Simulation summary

At the r²SCAN+rVV10 level, rs-AlN with 12.5 cation% Li and 12.5 cation% Ta (0 GPa, Al<sub>36</sub>Li<sub>6</sub>Ta<sub>6</sub>N<sub>48</sub> quasirandom supercell, single configuration) shows an average effective coordination number of Al of 5.7, a mean Al bond length of 2.026 Å, an average effective coordination number of Ta of 5.6, a mean Ta bond length of 2.055 Å, an average effective coordination number of Li of 5.8 and a mean Li bond length of 2.131 Å.
At the r²SCAN+rVV10 level, layered hexagonal (held flat) AlN with Zr on 6.25% of the cation sites and compensating vacancies on 2.08% of the cation sites (clamped to the wurtzite phase's (0001) plane at +2% biaxial strain, one quasi-random Al44Zr3N48 cell) shows an average effective coordination number of Al of 4.0, a mean Al bond length of 1.884 Å, an average effective coordination number of Zr of 4.5, a mean Zr bond length of 2.053 Å, an average effective coordination number of N of 3.9 and a mean N bond length of 1.892 Å.
At the r²SCAN+rVV10 level, polar orthorhombic HfO<sub>2</sub> (space group Pca2_1) with 6.25% of the cations replaced by Al and 6.25% by Ta (film constrained in plane to the (001) net of the polar phase, biaxially strained by 0%, own lowest-energy orientation, alloy modeled by one Hf<sub>28</sub>Al<sub>2</sub>Ta<sub>2</sub>O<sub>64</sub> SQS) shows an average effective coordination number of Al of 5.7, a mean Al bond length of 1.960 Å, an average effective coordination number of Hf of 6.6, a mean Hf bond length of 2.124 Å, an average effective coordination number of Ta of 6.6 and a mean Ta bond length of 2.037 Å.
At the r²SCAN+rVV10 level, layered hexagonal AlN alloyed with Mg and Sn (8.33% and 8.33% of the cation sublattice, respectively), flat layers imposed (0 GPa, Al<sub>40</sub>Mg<sub>4</sub>Sn<sub>4</sub>N<sub>48</sub> quasirandom supercell, single configuration) shows an average effective coordination number of Al of 4.5, a mean Al bond length of 1.949 Å, an average effective coordination number of Mg of 4.8, a mean Mg bond length of 2.081 Å, an average effective coordination number of Sn of 4.8 and a mean Sn bond length of 2.070 Å.
According to r²SCAN+rVV10, wurtzite AlN with As on 2.08% of the anion sites (stress-free, Al48N47As cell) has an average effective coordination number of Al of 3.9, a mean Al bond length of 1.896 Å, an average effective coordination number of N of 4.0, a mean N bond length of 1.894 Å, an average effective coordination number of As of 4.0 and a mean As bond length of 2.241 Å.
According to r²SCAN+rVV10, layered hexagonal phase of AlN with an yttrium cation fraction of 33.3%, constrained to stay flat (in-plane lattice fixed to that of wurtzite (0001) at +1% biaxial strain, one Al<sub>32</sub>Y<sub>16</sub>N<sub>48</sub> special quasirandom structure) has an average effective coordination number of Al of 3.5, a mean Al bond length of 1.880 Å, an average effective coordination number of Y of 4.3, a mean Y bond length of 2.205 Å, an average effective coordination number of N of 3.1 and a mean N bond length of 1.926 Å.
At the r²SCAN+rVV10 level, polar orthorhombic HfO<sub>2</sub> (space group Pca2_1) with 6.25% of the cations replaced by Al and 3.12% by Mo (0 GPa, Hf<sub>29</sub>Al<sub>2</sub>MoO<sub>64</sub> quasirandom supercell, single configuration) shows an average effective coordination number of Al of 5.6, a mean Al bond length of 1.962 Å, an average effective coordination number of Hf of 6.6, a mean Hf bond length of 2.123 Å, an average effective coordination number of Mo of 5.5 and a mean Mo bond length of 1.921 Å.
According to r²SCAN+rVV10, layered hexagonal (held flat) Al0.75Sc0.25N with C on 2.08% of the anion sites and O on 2.08% of the anion sites (stress-free, one quasi-random Al36Sc12CN46O cell) has an average effective coordination number of Al of 4.5, a mean Al bond length of 1.963 Å, an average effective coordination number of Sc of 4.9, a mean Sc bond length of 2.107 Å, an average effective coordination number of N of 4.5 and a mean N bond length of 1.992 Å.
According to r²SCAN+rVV10, layered hexagonal (held flat) AlN with Li on 8.33% of the cation sites and Hf on 16.7% of the cation sites (stress-free, one quasi-random Al36Hf8Li4N48 cell) has an average effective coordination number of Al of 4.5, a mean Al bond length of 1.958 Å, an average effective coordination number of Hf of 4.8, a mean Hf bond length of 2.081 Å, an average effective coordination number of Li of 4.6 and a mean Li bond length of 2.099 Å.
According to r²SCAN+rVV10, rock salt AlN with Ca on 12.5% of the cation sites and compensating vacancies on 4.17% of the N sites (stress-free, one quasi-random Al42Ca6N46 cell) has an average effective coordination number of Al of 5.4, a mean Al bond length of 2.024 Å, an average effective coordination number of Ca of 5.6, a mean Ca bond length of 2.277 Å, an average effective coordination number of N of 5.3 and a mean N bond length of 2.034 Å.
At the r²SCAN+rVV10 level, rs-AlN with 4.17 cation% Be and 4.17 cation% Ge (0 GPa, Al<sub>44</sub>Be<sub>2</sub>Ge<sub>2</sub>N<sub>48</sub> quasirandom supercell, single configuration) shows an average effective coordination number of Al of 6.0, a mean Al bond length of 2.016 Å, an average effective coordination number of Ge of 5.9, a mean Ge bond length of 1.999 Å, an average effective coordination number of Be of 3.4 and a mean Be bond length of 1.815 Å.
According to r²SCAN+rVV10, polar orthorhombic (Pca21) Hf0.5Zr0.5O2 with Al on 3.12% of the cation sites and H on 1.56% of the anion sites (stress-free, one quasi-random Zr16Hf15AlO63H cell) has an average effective coordination number of Al of 5.8, a mean Al bond length of 1.955 Å, an average effective coordination number of Hf of 6.8, a mean Hf bond length of 2.125 Å, an average effective coordination number of Zr of 6.7 and a mean Zr bond length of 2.142 Å.
According to r²SCAN+rVV10, polar orthorhombic HfO<sub>2</sub> (space group Pca2_1) with 12.5% of the cations replaced by Al and 6.25% by Mo (0 GPa, Hf<sub>26</sub>Al<sub>4</sub>Mo<sub>2</sub>O<sub>64</sub> quasirandom supercell, single configuration) has an average effective coordination number of Al of 5.0, a mean Al bond length of 1.920 Å, an average effective coordination number of Hf of 6.4, a mean Hf bond length of 2.114 Å, an average effective coordination number of Mo of 4.8 and a mean Mo bond length of 1.863 Å.
At the r²SCAN+rVV10 level, Hf<sub>0.5</sub>Zr<sub>0.5</sub>O<sub>2</sub>:(Al,F) in the polar Pca2₁ phase, 6.25% cation-site Al and 3.12% anion-site F (0 GPa, Hf<sub>15</sub>Zr<sub>15</sub>Al<sub>2</sub>O<sub>62</sub>F<sub>2</sub> quasirandom supercell, single configuration) shows an average effective coordination number of Al of 5.9, a mean Al bond length of 1.946 Å, an average effective coordination number of Hf of 6.6, a mean Hf bond length of 2.122 Å, an average effective coordination number of Zr of 6.6 and a mean Zr bond length of 2.138 Å.
At the r²SCAN+rVV10 level, layered hexagonal (held flat) AlN with Zn on 16.7% of the cation sites and Ti on 16.7% of the cation sites (clamped to the wurtzite phase's (0001) plane at +3% biaxial strain, one quasi-random Al32Zn8Ti8N48 cell) shows an average effective coordination number of Al of 4.1, a mean Al bond length of 1.901 Å, an average effective coordination number of Zn of 4.1, a mean Zn bond length of 2.012 Å, an average effective coordination number of Ti of 4.3 and a mean Ti bond length of 1.946 Å.